Computed values

With HSE06 (partly with r2SCAN force constants) + T-matrix and Boltzmann transport, we obtain for a vacancy on O's site in wurtzite ZnO [P63mc] (neutral, averaged over directions) (remark: the same calculation in r2SCAN missed its lab check; a lower structure may have been missed; this charge state may not be the stable one) a defect concentration for a 10% reduction in lattice thermal conductivity at 300 K of 1.7e+19 cm^-3 and a defect concentration for a 50% reduction in lattice thermal conductivity at 300 K of 2.9e+20 cm^-3.
With PBEsol (partly with r2SCAN force constants) + T-matrix and Boltzmann transport, we obtain for the C_Ga defect in zinc blende GaAs (defects of charge -1, ignoring scattering from mobile carriers) (remark: the same calculation in r2SCAN missed its lab check on dopants that give free carriers; the defect's scattering is probably a little low; from a small supercell, whose images affect the defect strongly; the force constants are rough) a defect concentration for a 10% reduction in lattice thermal conductivity at 300 K of 1.5e+19 cm^-3 and a defect concentration for a 50% reduction in lattice thermal conductivity at 300 K of 2.1e+20 cm^-3.
Calculations on the H_i defect in β-Si3N4 [P63/m] (charge state +1, free-carrier scattering neglected, directionally averaged) with PBEsol (partly with r2SCAN force constants) + T-matrix and Boltzmann transport (remark: the same calculation in r2SCAN missed its lab check on dopants that give free carriers; the defect's scattering is probably a little low; this method makes the pure crystal's conductivity far too high; a defect's relative effect may be much too large) yield a defect concentration for a 10% reduction in lattice thermal conductivity at 300 K of 6.6e+19 cm^-3.
With HSE06 (partly with r2SCAN force constants) + T-matrix and Boltzmann transport, we obtain for H on Sb's site in AlSb [F-43m] (charge -2, H relaxed off the site, like an interstitial beside a vacancy, no free-carrier scattering) (remark: the same calculation in r2SCAN missed its lab check on dopants that give free carriers; the defect's scattering is probably a little low; from a small supercell, whose images affect the defect strongly; rough, as an atom is too loosely held to be harmonic) a defect concentration for a 10% reduction in lattice thermal conductivity at 300 K of 4.7e+17 cm^-3 and a defect concentration for a 50% reduction in lattice thermal conductivity at 300 K of 7.2e+18 cm^-3.
With HSE06 (partly with r2SCAN force constants) + T-matrix and Boltzmann transport, we obtain for the Sb_Sn defect in rutile SnO2 (charge state +1, free-carrier scattering neglected, directionally averaged) (remark: the same calculation in r2SCAN missed its lab check on dopants that give free carriers; the defect's scattering is probably a little low) a defect concentration for a 10% reduction in lattice thermal conductivity at 300 K of 2.7e+20 cm^-3.
With HSE06 (partly with r2SCAN force constants) + T-matrix and Boltzmann transport, we obtain for the Ru_C defect in C [Fd-3m] (charge-neutral) (remark: the same calculation in r2SCAN missed its lab check; from a small supercell, whose images affect the defect strongly) a defect concentration for a 10% reduction in lattice thermal conductivity at 300 K of 1.3e+18 cm^-3 and a defect concentration for a 50% reduction in lattice thermal conductivity at 300 K of 2.1e+19 cm^-3.
Calculations on the Sn_B defect in zinc blende BP [F-43m] (defects of charge +1, ignoring scattering from mobile carriers) with PBEsol (partly with r2SCAN force constants) + T-matrix and Boltzmann transport (remark: the same calculation in r2SCAN missed its lab check on dopants that give free carriers; from a small supercell, whose images affect the defect strongly) yield a defect concentration for a 10% reduction in lattice thermal conductivity at 300 K of 1.1e+18 cm^-3 and a defect concentration for a 50% reduction in lattice thermal conductivity at 300 K of 2.7e+19 cm^-3.
Calculations on the Al_In defect in zinc blende InAs (charge-neutral) with HSE06 (partly with r2SCAN force constants) + T-matrix and Boltzmann transport (remark: the same calculation in r2SCAN missed its lab check) yield a defect concentration for a 10% reduction in lattice thermal conductivity at 300 K of 3.2e+19 cm^-3 and a defect concentration for a 50% reduction in lattice thermal conductivity at 300 K of 4.6e+20 cm^-3.